DFT results

Calculations on the Fe–N complex (Fe_Ga–N_i) in hexagonal GaN (charge +1, spin 5/2, about C1 symmetry, nucleus: Ga with 4 N at 1.89 to 2.09 Å, 3.48 Å from the atom with the most spin) with PBEsol on HSE06 geometries (remark: a state with opposed spins is lower; not HSE06's ground state) yield an e²qQ/h for ⁶⁹Ga of 62.7 MHz and a Voronoi spin population of the atom of 0.030 electrons.